Calculated properties

Q: What does DFT-r2SCAN give for RuCo2Ni2Al5 (Cm)?
A: The minimum atomic pair distance r_min is 2.458 angstrom.

Q: What does DFT-HSE06 give for Ba4SbBr5 (No. 12)?
A: The minimum atomic pair distance r_min is 3.193 angstrom.

Task: estimate the DFT-HSE06 result for Ag2TeS3 (Cc).
Answer: minimum atomic pair distance r_min 2.343 angstrom

Task: estimate the DFT-HSE06 result for W2SrO6 (No. 12).
Answer: minimum atomic pair distance r_min 1.869 angstrom

Task: estimate the DFT-HSE06 result for Mn2SbVO6 (No. 14) (remark: not the ground state).
Answer: minimum atomic pair distance r_min 1.975 angstrom

Q: What does DFT-HSE06 give for Pb4Se3Te (P21/m)?
A: The minimum atomic pair distance r_min is 3.053 angstrom.

Q: What does DFT-r2SCAN give for La6NO5 (No. 12)?
A: The minimum atomic pair distance r_min is 2.562 angstrom.

Task: estimate the DFT-r2SCAN result for NiPtFe (No. 5).
Answer: minimum atomic pair distance r_min 2.533 angstrom

Task: estimate the DFT-r2SCAN result for In4AsSb3 (No. 12).
Answer: minimum atomic pair distance r_min 2.865 angstrom

Task: estimate the DFT-r2SCAN result for ZnHf2Si (No. 11).
Answer: minimum atomic pair distance r_min 2.420 angstrom

Q: What does DFT-HSE06 give for GeO2 (No. 12)?
A: The minimum atomic pair distance r_min is 1.877 angstrom.

Q: What does DFT-r2SCAN give for PtLaGeSi (No. 11)?
A: The minimum atomic pair distance r_min is 2.445 angstrom.

Task: estimate the DFT-HSE06 result for SnPb4S3Se2 (No. 8).
Answer: minimum atomic pair distance r_min 2.682 angstrom

Q: What does DFT-HSE06 give for Ga4Se3Te3 (No. 8)?
A: The minimum atomic pair distance r_min is 2.351 angstrom.

Task: estimate the DFT-r2SCAN result for Al4Cu3Ir4Mo (No. 5).
Answer: minimum atomic pair distance r_min 2.502 angstrom

Task: estimate the DFT-PBEsol result for Ga2Ag7Au2 (No. 12).
Answer: minimum atomic pair distance r_min 2.604 angstrom